Simulation summary

## Si(001) surface with a 2×1 surface unit cell and Cl termination, reaction PH3(g) + Cl* → PH2* + HCl(g) (exchange with a surface group; the two bonds swap partners) at a surface Si atom, 2.36 nm² cell
ωB97M-V//r2SCAN+rVV10 with a CCSD(T) cluster correction results
remark: not checked against measurements; includes a rearrangement after desorption
overall barrier (largest rise from any state to a later one, desorption included): 1.13 eV

## polar orthorhombic HfO$_2$ whose cation sites are 12.5% Gd and 6.25% Ge, with 3.12% of the O sites vacant to compensate, stress-free, one quasi-random Hf26Gd4Ge2O62 cell, uniform polarization reversal with oxygen crossing the cation planes, through Pbcm
LDA results
remark: not checked against measurements; includes an atom's hop to another site
switching barrier: 168.9 meV per formula unit
energy of the reversed state relative to the start, with the dopants left in place: 11.5 meV per formula unit
spontaneous polarization (half the charge switched along c): 75.3 μC/cm²

## pristine Cu(111), reaction Hf(NMe2)4 → C8H23HfN4* + H* (by C-H scission; Hf(NMe2)4 = tetrakis(dimethylamido)hafnium) at a full inhibitor layer of pivalic acid (bound by tBuCOOH → C5H9O2* + ½ H2; 3.4 per nm²), 1.48 nm² cell, gas at 10 Pa
transition-state theory on rev-vdW-DF2//r2SCAN+rVV10 results
remark: not checked against measurements; a product has no bond to the surface, and might desorb; the inhibitors move aside, over an unknown barrier; with estimated vibrations
log10 of the reverse rate constant in s⁻¹ (250 °C): 7.9

## unimolecular decomposition RhOCl⁻ → Cl⁻ + RhO in vacuum
ωB97M-V//ωB97X-D3(BJ) results
remark: not checked against measurements
dissociation energy at 0 K: 2.67 eV

## the reaction Ta(CH3)2* + H* → Ta(CH3)* + CH4* on N-terminated ε-TaN(10-11)
r2SCAN+rVV10//rev-vdW-DF2 results
remark: this method puts whole depositions too far uphill
reaction energy (each species adsorbed separately): 1.02 eV

## Mo in Im-3m, He trapped at a vacancy, He next to 14 Mo
PBEsol on rescaled r2SCAN geometries results
remark: not checked against measurements
binding energy of interstitial He to the vacancy (positive if they attract, without zero-point energy): 3.56 eV
binding energy of interstitial He to the vacancy (positive if they attract, with zero-point energy from r2SCAN): 3.57 eV

## appearance of Br⁺ from gaseous LaCl$_2$Br under electron impact (co-products: LaCl$_2$ + 2 e⁻)
CCSD(T)//ωB97X-D3(BJ) results
remark: not checked against measurements
thermochemical threshold energy at 0 K: 16.32 eV

## SiO$_2$(101) (α-cristobalite, single SiOH: 4.9 nm⁻²), N atom (in C3H10NOSi; bonded to 2 C and Si; accepting an H bond from O) of the adsorbed product of the step O-SiMe2(NMe2)* + H2O → O-SiMe(NMe2)(OH)* + CH4 (earlier: SiMe2(NMe2)2 binds at O-H and loses NMe2 as HNMe2), coverage 0.61 per nm²
PBEsol ΔSCF on r2SCAN+rVV10 geometries results
remark: its lab check passed, but had no case like this; the product may have lower forms
core-level N 1s binding energy (from the vacuum level of the adsorbate-free surface, calibrated to one measured line): 404.41 eV

## gas-phase ion-pair dissociation e⁻ + MoF$_6$ → MoF$_5$⁺ + F⁻ + e⁻
B2GP-PLYP-D3(BJ)//ωB97X-D3(BJ) results
remark: not checked against measurements
thermochemical threshold energy at 0 K: 10.38 eV

## gaseous tris(acetylacetonato)iridium (Ir(acac)3), C atom (bonded to H and 2 C; one of 3 alike), isolated molecule
r2SCAN on r2SCAN+rVV10 geometries results
Bader charge of C (ground state): 0.04 e
Bader charge of C (with the core hole, counting its charge): -1.29 e

## the reaction RuH2(PF3)4* → RuH2(PF3)3* + PF3* on Ru/Si-terminated CsCl-type RuSi(110)
harmonic transition-state theory on RPBE//rev-vdW-DF2 results
remark: the reactant is unbound in this method, so this means little
log10 of the forward rate constant in s⁻¹ (200 °C): 10.4
log10 of the forward rate constant in s⁻¹ (300 °C): 10.9
log10 of the forward rate constant in s⁻¹ (400 °C): 11.2

## the gas-phase dissociative ionization e⁻ + CHF2CN → CHFCN + F⁺ + 2 e⁻, parent molecule: difluoroacetonitrile
ωB97M-V//ωB97X-D3(BJ) results
thermochemical threshold energy at 0 K: 21.97 eV